r²SCAN gives Ti on Ge's site in diamond-cubic Ge (space group Fd-3m) (neutral) a Ti off-site displacement Δr of 0.00 Å. r²SCAN gives titanium substituting for zinc in ZnInGaO₄ (space group R3m, #160) (ordered cell, defect charge +2) a Ti off-site displacement Δr of 0.04 Å. r²SCAN gives titanium substituting for carbon in 4H-SiC (4H phase, off-center Ti_C(h) in the +2 charge state, akin to a vacancy-interstitial complex) a Ti off-site displacement Δr of 1.55 Å. r²SCAN gives titanium substituting for hafnium in baddeleyite-type HfO₂ (charge-neutral) a Ti off-site displacement Δr of 0.08 Å.